Computed values

Calculations on CuInSn (P4/nmm) with LDA (remark: doubtful: it includes the strain energy of another functional's geometry) yield an energy relative to the F-43m structure of 6.15 meV/atom.